Computed values

crystal & space group & theory & remark & net magnetization [Bohr magnetons per atom] \\
\hline
Na$_{2}$H(OH) & Pmn2$_{1}$ & GGA-PBE & - & 0.00 \\
CaMoO3 & Pnma & GGA-PBE & - & 0.00 \\
orthorhombic BaF2 & Pnma & GGA-PBE & - & 0.00 \\
Y$_{2}$ZnS$_{4}$ (yttrium zinc sulfide) & Fd$\bar{3}$m & r²SCAN & - & 0.00 \\
PbHfO$_{3}$ (lead hafnium oxide) & Pnma & r2SCAN+rVV10 & - & 0.00 \\
K$_{2}$Ag$_{2}$ZrTe$_{4}$ (potassium silver zirconium telluride) & C222 & HSE & - & 0.00 \\
Pb2ZrTiO6 & R3 & r2SCAN+rVV10 & - & 0.00 \\
CsLiCrO$_{4}$ (cesium lithium chromium oxide) & I$\bar{4}$ & r²SCAN & - & 0.00 \\
CrOF & Pmn2$_{1}$ & GGA-PBE & - & 0.00 \\
YbSn & P4/mmm & r²SCAN & - & 0.00 \\
CaSn$_{2}$P$_{2}$ (calcium tin phosphide) & R$\bar{3}$m & r²SCAN & - & 0.00 \\
ZnPdO$_{3}$ (zinc palladium oxide) & R$\bar{3}$ & vdW-DF-cx & - & 0.00 \\
CdVI4 & Cm & r2SCAN+rVV10 & the magnetic order is undecided & 0.50 \\
ZrVSe$_{2}$ (zirconium vanadium selenide) & P$\bar{3}$m1 & r²SCAN & - & 0.00 \\
KCaH$_{3}$ (potassium calcium hydride) & Pm$\bar{3}$m & r²SCAN & - & 0.00 \\
GdYN$_{2}$ (gadolinium yttrium nitride) & R$\bar{3}$m & GGA-PBE & - & 1.75 \\